Computed values

Formula, Symmetry, Functional, Result
NaOH·3H2O, Cmc21, r2SCAN+rVV10, ΔEf -1.17 eV atom⁻¹
molybdenum monoxide, P42/mmc, "harmonic phonons (r2SCAN+U, with PBE+U's Born charges)", "lowest optical phonon frequency at Γ from r2SCAN+U (negative if imaginary) 110 cm⁻¹; highest Γ-point phonon frequency without LO-TO splitting (r2SCAN+U) 624 cm⁻¹; r2SCAN+U frequency of the lowest cell-doubling zone-boundary phonon (imaginary modes listed as negative) 44 cm⁻¹; imaginary soft-mode frequency from r2SCAN with a Hubbard U correction (most negative value, 0 if none) 0 cm⁻¹; maximum phonon frequency (r2SCAN+U) 649 cm⁻¹; r²SCAN+U mean phonon frequency ⟨ω⟩ 304 cm⁻¹"
Mn4NCl5, R3, r2SCAN+U+rVV10, mass per unit volume 3.35 g/cc
Cs2KPdAu, P63/mmc, PBE, magnetic moment per atom 0.00 μB/atom
indium(I) chloride, Pnma, r2SCAN+rVV10, magnetic moment per atom 0.00 μB/atom
Ce2Au2ZnGe, Pmc21, the free ion's multiplets, effective magnetic moment of the free f ion at 300 K 2.6 Bohr magnetons
TlCu4S3, P4/mmm, HSE06, volume per atom 17.8 Å³ per atom
LiBe2(BO3)Cl2, C2, r2SCAN+rVV10, volume per atom 14.2 Å³ per atom